DFT results

HSE06@PBE gives the (11-20) face of ZnMg₂STe₂ (P3m1) (6.5 Å slab) a CBM depth below vacuum of 3.35 eV.